dissociative electron attachment to gas-phase MoH(CO)5 yielding Mo(CO)5⁻ + H was studied in PBE0-D3(BJ)//ωB97X-D3(BJ) (remark: not checked against measurements), where its thermochemical threshold energy at 0 K equals -0.51 eV.

Within PBEsol on r²SCAN+rVV10 geometries, a vacuum-separated HfO2 (001) slab containing 3 cation planes and constructed from the non-centrosymmetric orthorhombic structure (space group Pca2_1) (c-axis polarization, 26 Å² cell, 2 H2O added to each surface, 1 H⁺ relocated from the positively poled to the negatively poled surface) (remark: not checked against measurements; sensitive to the arrangement of H) is found to have a vacuum level at the polarization's positive face minus that at its negative face of 0.46 eV.

ion-pair production in the gas phase (e + BCl2(NH3) → BCl(NH3)⁺ + Cl⁻ + e) was studied in r²SCAN-D4//ωB97X-D3(BJ) (remark: not checked against measurements), where its thermochemical threshold energy at 0 K equals 7.36 eV.

An O atom (bonded to 1 Ga and 3 Zn at 1.85 to 2.05 Å) in amorphous InGaZnO4 quenched at 3 K/ps (melt-quench model no. 1, without defects) was studied in HSE06 on r²SCAN geometries (remark: such values missed their lab check; a learned potential made the glass), where its quadrupole coupling C_Q of ¹⁷O equals 2.29 MHz.

F_i migration in cubic Co in Fm-3m (ferromagnetically ordered) was studied in RPBE + harmonic transition-state theory (remark: not checked against measurements; most of the impurity would be trapped at vacancies, so a measured diffusivity would be lower), where its log10 of the diffusivity in m²/s (100 °C) equals -13.7, its log10 of the diffusivity in m²/s (400 °C) equals -10.6, its log10 of the diffusivity in m²/s (800 °C) equals -9.1, its activation energy of diffusion (Arrhenius slope at 400 °C) equals 0.52 eV and its log10 of the diffusion prefactor D0 in m²/s (400 °C) equals -6.7.

Within HSE, Sc on Ga's site next to a vacancy of Ga in wurtzite GaN in P63mc (net spin 1 μB at charge -2 and 0 μB at charge -3) (remark: such values missed their lab check) is found to have a relaxation energy (charge -2, from the geometry of charge -3) of 0.56 eV, a Huang Rhys factor (charge -2, from the geometry of charge -3) of 13, an effective phonon energy (charge -2, along the -2/-3 configuration coordinate) of 36 meV, a relaxation energy (charge -3, from the geometry of charge -2) of 0.65 eV, a Huang Rhys factor (charge -3, from the geometry of charge -2) of 14 and an effective phonon energy (charge -3, along the -2/-3 configuration coordinate) of 40 meV.

The etch step (*Si)2(*SiH)SiF + HF(g) + HF(g) → (*Si)2SiF2 + *SiH2 + HF(g) (HF breaking the Si-Si dimer bond, with a second HF as the proton's relay) on Si(100)-(2×1) surface with every surface dimer terminated by one H per atom (surface unit cell of 1.18 nm²) was studied in r²SCAN+rVV10, where its lower bound on the transition state's imaginary frequency equals 506 cm-1.

an Ti-terminated rock-salt TiN(111) barrier layer of 7 atomic planes between bcc Mo(110) leads (listed bottom to top, 10:9:10 surface-cell match, strain ≤ 0.9%, close-packed rows parallel) was studied in r²SCAN (remark: an idealized interface), where its net Bader charge per area of the lower Mo equals -6.0 e/nm², its net Bader charge per area of the TiN equals 11.9 e/nm² and its net Bader charge per area of the upper Mo equals -6.0 e/nm².

An O atom (bonded to H and C, and to 2 Mo of the surface) of intact adsorbed EtOH on O-covered Mo(110) (0.50 ML, threefold sites, 2×1) (at a coverage of 0.89/nm²) was studied in PBEsol ΔSCF on r²SCAN+rVV10 geometries, where its core-level O 1s binding energy (from the Fermi level, calibrated to one measured line) equals 533.88 eV.

the aqueous cleavage of the Si-O bond of Si(C(CH3)3)(OH)2-OSiH3 (a cluster model of a low-k film or a silane's monolayer) by F⁻ (3 added explicit waters, c(etchant) = 1 mol/L, along the associative path) was studied in ωB97M-V/SMD//B3LYP-D4 (remark: this method missed its lab check), where its Gibbs energy barrier at 25 °C (largest rise from the reactants or any minimum reached first) equals 83.3 kJ/mol, its log10 of the Eyring rate per bond in s⁻¹ (25 °C, 1 mol/L of etchant) equals -1.8 and its log10 of the second-order Eyring rate constant per bond in L mol⁻¹ s⁻¹ (25 °C, dilute limit) equals -1.8.

Within PBE0-D3(BJ)/SMD//B3LYP-D4 with no outer waters and a literature proton hydration energy, H⁺ release from CH3N5 forming CH2N5⁻ in aqueous medium (ligand, in any protonation state: 5-aminotetrazolate) (remark: the same calculation in ωB97M-V/SMD missed its lab check; the method's mean absolute error on like measurements is 3.8 log units) is found to have a pKa at 25 °C of 10.7.

Within B2GP-PLYP-D3(BJ)//ωB97X-D3(BJ), the gas-phase dissociative electron attachment e⁻ + TiH2Cl → TiH2⁻ + Cl (remark: not checked against measurements; a ground state's spin is unsure) is found to have a thermochemical threshold energy at 0 K of 4.20 eV.

Within HSE06 on r²SCAN+rVV10 geometries, monoclinic (P21/c) Hf0.5Zr0.5O2 with Ce on 6.25% of the cation sites (clamped to the polar phase's (001) plane at 0% biaxial strain, in its own lowest orientation, one quasi-random Hf15Zr15Ce2O64 cell) (remark: not checked against measurements) is found to have a highest filled level relative to the polar Pca21 film's (aligned at the anions) of -0.07 eV and a lowest empty level relative to the polar Pca21 film's (aligned at the anions) of 0.10 eV.

Ge on N's site in wurtzite AlN in P63mc (charge +2, spin 3/2, about C3v symmetry, nucleus: Al with 4 N at 1.86 to 2.11 Å, 1 Ge at 2.44 Å and 3 Al at 2.61 Å, 2.44 Å from the atom with the most spin) was studied in DD-PBE0 on HSE06 geometries (remark: the isotropic part lacks core polarization), where its isotropic ²⁷Al hyperfine coupling a equals -14.1 MHz and its axial ²⁷Al hyperfine coupling b (A∥ = a + 2b) equals 2.99 MHz.

the gas-phase dissociation SeCl(NMe2) → Se(NMe2) + Cl was studied in r²SCAN-D4//ωB97X-D3(BJ) (remark: not checked against measurements), where its bond dissociation energy at 0 K equals 2.57 eV.

tetragonal (P42/nmc) HfO2 with Gd on 12.5% of the cation sites, Ge on 6.25% of the cation sites and compensating vacancies on 3.12% of the O sites (stress-free, one quasi-random Hf26Gd4Ge2O62 cell) was studied in r²SCAN+rVV10 (remark: not checked against measurements; the tetragonal cell is distorted, and is tetragonal only on average), where its Hill bulk modulus equals 209 GPa and its Hill shear modulus equals 64 GPa.